DFT results

Within PBEsol, Co substituting for Al in WAlO4 (C2/m) (1 in 8) (remark: doubtful: the cells may differ in a second way, such as a distortion that only some of them made, so their differences needn't come from the stated change) is found to have a calculated largest E$_{g}$ near the Fermi energy of 0.736 eV and a calculated energy of the lowest unoccupied state relative to the highest occupied state of 0.736 eV.

Within HSE06, the Ni$_{3}$Co$_{2}$Fe$_{3}$(1 1 0) surface (P4mm) (3.4 Å thick) (remark: doubtful) is found to have a work function of 4.17 eV.

The (010) surface of MgZn4Se4Te (Cm) (6.1 Å film) was studied in PBEsol, where its E$_{surf}$ equals 0.42 J/m².

A substitutional Te impurity at the S site in SO$_{3}$ (P2$_{1}$/c) (on 1 of 8 sublattice sites) was studied in r2SCAN+D3(BJ), where its lattice parameter a equals 6.101 Å, its lattice constant b equals 4.120 Å, its lattice parameter c equals 9.019 Å, its average nearest-neighbor distance at the 2-coordinate dopant site equals 1.761 Å and its relative change in volume per atom equals 2.469 %.

The (111) surface of L12 Mn3Sb (Pm-3m) (6.5 Å film) was studied in PBEsol, where its E$_{surf}$ equals 1.83 J/m².

Within HISS, Cu3Ge (I4/mmm) is found to have a calculated E$_{g}$ of 0.00 eV.

A neutral Te-site vacancy in ZnTe$_{2}$V$_{2}$O$_{10}$ (P$\bar{1}$) (pure-element reservoirs, 30-atom supercell) was studied in HSE06 (remark: doubtful: it includes the strain energy of another functional's geometry), where its formation energy E$_{f}$ equals 5.96 eV.

the Ni$_{2}$Co$_{5}$(0 0 1) surface (C2/m) (16.2 Å thick) was studied in vdW-DF2, where its calculated E$_{g}$ equals 0.00 eV.

ZnCd$_{2}$Te$_{3}$ (P1) was studied in DSH, where its calculated largest E$_{g}$ near the Fermi energy equals 1.725 eV and its calculated energy of the lowest unoccupied state relative to the highest occupied state equals 1.725 eV.

Within PBEsol, Ca2WO5 (C2) is found to have a static k value of 10.1.

A substitutional Se impurity at the O site (site 3 of 3) in WPO$_{5}$ (C2/c) (on 1 of 20 sublattice sites) was studied in HSE06, where its energy of substitution equals 3.93 eV.

Within HSE06, neutral antisite Rh on the Pt sublattice (site 5 of 5) in Pt$_{14}$RhW (P4/mmm) (pure-element reservoirs, 32-atom supercell) (remark: doubtful: it includes the strain energy of another functional's geometry) is found to have a formation energy E$_{f}$ of 0.05 eV.

Within PBEsol, MnBeTe2 (Cm) (remark: not the ground state; doubtful: the cell and its end members may not have kept one structure) is found to have an E$_{mix}$ (ref. BeTe and MnTe, both F$\bar{4}$3m) of 12.34 meV atom⁻¹.

La4AlGa3O12 (P-1) was studied in AM05 (remark: doubtful: it includes the strain energy of another functional's geometry), where its E$_{mix}$ (ref. LaGaO$_{3}$ and LaAlO$_{3}$, both Pnma) equals 5.259 meV atom⁻¹.

the Bi$_{2}$CuTi$_{4}$(1 0 1) surface (I4/mcm) (8.7 Å thick) was studied in HSE06 (remark: doubtful: it includes the strain energy of another functional's geometry), where its E$_{surf}$ equals 1.39 J/m².

Within PET-OMAD-S (machine-learned potential), Na2HgSnSe4 (I-4) is found to have a minimum optical phonon frequency ω$_{min}$ at the Γ point (imaginary modes negative) of 28.42 cm^-1.

Neutral antisite Ti on the Cu sublattice (12-fold site) in Cu$_{4}$Ti$_{3}$Si$_{2}$ (P$\bar{6}$2m) (27-atom supercell) was studied in HSE06, where its near-Fermi-level density of states (DOS, window half-width ≈ 0.4 eV) equals 0.421 states/eV per atom.

Within r2SCAN+D3(BJ), the Ba$_{6}$O$_{5}$F(0 1 0) surface (C2/m) (17.4 Å thick) is found to have an E$_{surf}$ of 1.08 J/m².

A substitutional Bi impurity at the Ge site (3-fold site) in Co$_{2}$La$_{3}$Ge$_{4}$ (C2/m) (on 1 of 12 sublattice sites) was studied in LDA, where its near-Fermi-level density of states (DOS, window half-width ≈ 0.4 eV) equals 0.724 states/eV per atom.

A (110) thin film of VO$_{2}$ (t ≈ 13 Å, outermost O atoms replaced with Se) was studied in HSE06, where its net magnetization equals 0.38 μB per atom.

A substitutional Pb impurity at the Sn site in SnZrS$_{3}$Se (Imm2) (on 1 of 4 sublattice sites) was studied in r2SCAN, where its energy of substitution equals 1.07 eV.

Within HSEsol, a (001) thin film of CdCa$_{2}$O$_{3}$ (approximately 10 Å thick, {110} in cubic notation) is found to have a calculated E$_{g}$ of 2.65 eV.

Co$_{8}$W (I4/mmm) was studied in r2SCAN, where its calculated E$_{g}$ equals 0.00 eV.

Ni$_{4}$PdMn (P4mm) was studied in PBEsol, where its bulk modulus K equals 179 GPa.